Simulation summary

| formula | symmetry | case | functional | remark | result |
|---|---|---|---|---|---|
| monoclinic V3Se3S | Cm | - | r2SCAN | - | E_f -1.08 eV atom⁻¹ |
| cubic BaSrPt intermetallic | F-43m | point defect Al_{Pt}, 1 of 8 replaced | mBEEF | doubtful: the moment doesn't fit the electron count, so bands are partly filled on this k-mesh | net spin magnetic moment per cell 1.758 μ_B; largest atomic spin magnetic moment 0.081 μ_B |
| monoclinic IrInO4 (iridium indium oxide) | P21/c | point defect N_{O} (next to 2 In and 1 Ir), 1 of 16 replaced | r2SCAN | - | cell parameter a 5.695 angstrom; b-axis lattice constant 4.727 angstrom; c lattice constant 5.525 angstrom; mean distance between the dopant and its 3 nearest neighbours 2.064 angstrom; lattice volume change on a per-atom basis 0.260 % |
| monoclinic Ti3Se4 (titanium selenide) | C2/m | (110) facet, 16.6 Å thin film | optB88-vdW | - | work function φ 4.76 eV |
| Y2CoNiB2N2 | P-4m2 | neutral B-on-N antisite, 32-atom cell | r2SCAN | - | mean outward displacement of first-shell atoms from the defect site 0.169 angstrom; greatest distance moved by any host atom 0.169 angstrom |
| HfPt2S3Se3 | Cm | sheet, 3 layers | HSE03 | doubtful | CBM depth below vacuum 5.12 eV |
| tetragonal BaSe2S | P-421m | (100) facet, 14.1 Å thin film | HSE03 | - | calculated lowest direct band-gap energy E_dir 1.771 eV |
| Sc6PtCu5 | Cmmm | (010) surface, 13.6 Å film | HSE06 | doubtful: it includes the strain energy of another functional's geometry | E_surf 1.41 J m⁻² |
| ZrWGe | Pnma | - | r2SCAN | - | E_f -0.53 eV atom⁻¹ |
| tetragonal ordered LaIn0.5Ga0.5 | P4/mmm | point defect Cu_{Ga}, 1 of 8 replaced | PBEsol | - | density of states N(E) averaged over approximately E_F ± 0.4 eV 0.759 states/eV per atom |
| hexagonal Mg3Y3PtSi2 (magnesium yttrium platinum silicide) | P-62m | (10-10) facet, 12.4 Å thin film | HISS+SOC | - | calculated band-gap energy 0.00 eV |
| monoclinic SnPtO4 (tin platinum oxide) | C2/m | - | OFR2 | doubtful: it includes the strain energy of another functional's geometry | E_f -1.08 eV atom⁻¹ |
| monoclinic RbK2SnSb3 (rubidium potassium tin antimonide) | Cm | (010) facet, 10.8 Å thin film | PBEsol | - | work function φ 3.07 eV |
| LuAgTe2 | P-3m1 | (11-20) surface, 10.6 Å film | HSE06 | - | ⟨d_NN⟩ 2.895 angstrom; slab thickness d between the centres of the outermost atoms 9.272 angstrom; minimum atomic pair distance r_min 2.792 angstrom |
| tetragonal Ca2Pt3CuGa4 intermetallic | P-4m2 | point defect Ga_{Pt} (q = 0) (4-fold site), supercell of 30 atoms | PBEsol | - | density of states N(E) averaged over approximately E_F ± 0.4 eV 0.447 states/eV per atom |
| tetragonal La2PtZn3Ga4 intermetallic | P-4m2 | point defect Zn_{i} (q = 0), supercell of 30 atoms | HSE06 | - | density of states N(E) averaged over approximately E_F ± 0.4 eV 0.289 states/eV per atom |
| rhombohedral Ti2V2C3N | R-3m | point defect Sn_{V}, 1 of 8 replaced | r2SCAN+SOC | - | density of states N(E) averaged over approximately E_F ± 0.4 eV 0.425 states/eV per atom |
| LaAu2GaSi | P4/nmm | neutral Si vacancy, 40-atom cell, from the pure elements | HSE06 | doubtful: it includes the strain energy of another functional's geometry | E_f 1.80 eV |
| orthorhombic Y2Pd5Cu5 intermetallic | Pmmm | point defect Pt_{Pd} (next to 4 Cu, 5 Pd and 3 Y), 1 of 10 replaced | r2SCAN-L | doubtful: it includes the strain energy of another functional's geometry | substitution energy E_sub -0.38 eV |
| TiNi2Al5 | I4/mmm | - | PET-OMat-S (machine-learned potential) | without LO-TO splitting | ω_max(Γ) 359 1/cm |
| rhombohedral Y8As3Te4Se | R-3m | point defect v_{Te} (q = 0) (site 2 of 2), supercell of 32 atoms | r2SCAN | - | mean outward displacement of first-shell atoms from the defect site -0.066 angstrom; greatest distance moved by any host atom 0.079 angstrom |
| rhombohedral CdZn2S2Se | R3m | (11-20) facet, 3.9 Å thin film | PET-MAD-S 1.6 (machine-learned potential) | - | E_surf 0.30 J m⁻² |
| trigonal NiAuAgIn2 intermetallic | P3m1 | - | PBEsol | - | cell parameter a 4.419 angstrom; c lattice constant 5.492 angstrom |
| tetragonal Cs2GeCl4Br2 | I4/mmm | - | PBEsol | - | second-order elastic constant C33 16.02 GPa; second-order elastic constant C44 8.01 GPa; Hill-averaged Poisson ratio 0.268; longitudinal wave speed c_L in a polycrystal 2.318 km s⁻¹; speed of sound (shear waves, polycrystal) 1.304 km s⁻¹; elastic-constant Debye temperature T_D 138.1 K |
| tetragonal TaNbNi8Al2 intermetallic | P-4m2 | - | r2SCAN+rVV10 | - | average volume per atom 12.0 A^3/atom |
| triclinic KAuBr6 (potassium gold bromide) | P-1 | point defect Sr_{K}, 1 of 4 replaced | r2SCAN | - | substitution energy E_sub -1.97 eV |
| rhombohedral ordered Cd0.375Zn0.625Te | R3m | point defect v_{Te} (q = 0) (site 2 of 8), supercell of 48 atoms | HSE06 | - | mean outward displacement of first-shell atoms from the defect site -0.041 angstrom; greatest distance moved by any host atom 0.981 angstrom |
| tetragonal PbSe2 (lead selenide) | I4/mcm | (100) facet, 12.8 Å thin film | HSE06 | - | calculated lowest direct band-gap energy E_dir 1.038 eV |
| orthorhombic K2CdO2 (potassium cadmium oxide) | Pbcn | (010) facet, 6.1 Å thin film | PBEsol | - | E_surf 0.64 J m⁻² |
| tetragonal CaPd2InGa intermetallic | P4/nmm | (100) facet, 4.3 Å thin film | r2SCAN | - | ⟨d_NN⟩ 2.596 angstrom; slab thickness d between the centres of the outermost atoms 2.683 angstrom; minimum atomic pair distance r_min 2.476 angstrom |
| tetragonal La2VIr4Si3 (lanthanum vanadium iridium silicide) | P-4m2 | point defect Ge_{Si} (5-fold site), 1 of 9 replaced | HSE06 | doubtful | substitution energy E_sub 0.65 eV |
| Sr2ZnAl3 | Cm | (010) surface, 7.0 Å film | r2SCAN | - | density of states N(E) averaged over approximately E_F ± 0.2 eV 0.676 states/eV per atom |